Simulation summary

Q: What does HSE give for In incorporated on the Hf sublattice (In_Hf) in BaHfN2 (P4/nmm) (1 in 8)?
A: The calculated gap between filled and empty levels is 0.000 eV.

Q: What does GGA-PBEsol give for a neutral Ge vacancy (V_Ge) (site 1 of 4) in Ge5Si3 (Amm2) (48-atom cell)?
A: The calculated gap between filled and empty levels is 0.000 eV.

Task: estimate the PBEsol+U result for Te incorporated on the Zn sublattice (Te_Zn) (site 2 of 3) in Zn3Mo2O9 (P2_1/m) (1 in 6).
Answer: calculated gap between filled and empty levels 1.401 eV

Q: What does HISS give for a neutral Ba vacancy (V_Ba) (10-fold site) in NaBa2Ni3O6 (Fmmm) (24-atom cell)?
A: The calculated gap between filled and empty levels is 2.849 eV, the net spin moment of the cell is 4 μB and the largest spin moment on one atom is 0.888 μB.

Q: What does rev-vdW-DF2 give for Nb incorporated on the Te sublattice (Nb_Te) (6-fold site) in rhombohedral As2Te3 (1 in 21)?
A: The calculated gap between filled and empty levels is 0.000 eV.

Q: What does HSE give for In2Ga2PSb3 (P3m1)?
A: The calculated gap between filled and empty levels is 0.095 eV.

Task: estimate the GGA-PBEsol result for a neutral Ga-on-In antisite in In2Ga6As3Sb5 (Fmm2) (32-atom cell).
Answer: calculated gap between filled and empty levels 0.000 eV

Q: What does M05 give for P substituting for Se (site 5 of 6) in MgCdSe2 (P3m1) (1 in 24) (remark: doubtful)?
A: The calculated gap between filled and empty levels is 1.655 eV.

Q: What does HSE give for Zn incorporated on the Ag sublattice (Zn_Ag) in BaCaAg2As2 (P-3m1) (25% Zn)?
A: The calculated gap between filled and empty levels is 0.000 eV.

Task: estimate the rVV10 result for S substituting for Te (site 3 of 5) in Sb4SeTe5 (Cm) (1 in 15).
Answer: calculated gap between filled and empty levels 0.101 eV

Q: What does HSE give for Hf incorporated on the Zn sublattice (Hf_Zn) in chalcopyrite ZnSiAs2 (25% Hf)?
A: The calculated gap between filled and empty levels is 0.000 eV.

Q: What does r²SCAN give for N incorporated on the P sublattice (N_P) (next to 4 In) in In2Ga5P3Sb4 (Cm) (1 in 9)?
A: The calculated gap between filled and empty levels is 0.000 eV.

Task: estimate the evGW0@r²SCAN result for Cu2ZnSnS4 (Pmn2_1).
Answer: calculated gap between filled and empty levels 0.495 eV

Task: estimate the HSE result for Ge incorporated on the As sublattice (Ge_As) (site 1 of 3) in AgSn2As3 (Cc) (1 in 18).
Answer: calculated gap between filled and empty levels 0.000 eV

Q: What does GGA-PBEsol give for Ag incorporated on the Mn sublattice (Ag_Mn) (7-fold site) in MnSe (Pmm2) (1 in 12) (remark: doubtful: the moment doesn't fit the electron count, so bands are partly filled on this k-mesh)?
A: The calculated gap between filled and empty levels is 0.000 eV.

Task: estimate the LDA result for a neutral In-on-Ga antisite (In_Ga) (site 2 of 2) in InGa4AlSb6 (P2) (24-atom cell).
Answer: calculated gap between filled and empty levels 0.019 eV

Task: estimate the PBEsol+SOC result for Cr substituting for Ta in KTaO3 (Pm-3m) (25% Cr).
Answer: calculated gap between filled and empty levels 0.043 eV

Q: What does HSE give for Pb incorporated on the In sublattice (Pb_In) (site 3 of 3) in In3As2Sb (Cmc2_1) (16.7% Pb)?
A: The calculated gap between filled and empty levels is 0.000 eV.

Task: estimate the sX-LDA result for Mn substituting for Sb (site 4 of 4) in Sb4Te3 (C2/m) (1 in 24) (remark: doubtful: the moment doesn't fit the electron count, so bands are partly filled on this k-mesh).
Answer: calculated gap between filled and empty levels 0.000 eV, net spin moment of the cell 4.501 μB and largest spin moment on one atom 4.687 μB

Q: What does WC give for Ni incorporated on the Rh sublattice (Ni_Rh) in RhBiS (P2_13) (25% Ni)?
A: The calculated gap between filled and empty levels is 0.000 eV.

Q: What does r²SCAN give for Au incorporated on the Mo sublattice (Au_Mo) in 2H-MoSe2 (P6_3/mmc) (25% Au)?
A: The calculated gap between filled and empty levels is 0.000 eV.

Q: What does r²SCAN give for Pt incorporated on the Si sublattice (Pt_Si) in FeSi-type RuSi (P2_13) (1 in 16)?
A: The calculated gap between filled and empty levels is 0.000 eV.

Q: What does DD-r²SCANH give for Ta incorporated on the Al sublattice (Ta_Al) (4-fold site) in brownmillerite-type Ca2Al2O5 (1 in 8)?
A: The calculated gap between filled and empty levels is 3.922 eV.

Q: What does HISS+SOC give for In5As2Sb3 (Cm)?
A: The calculated gap between filled and empty levels is 0.192 eV.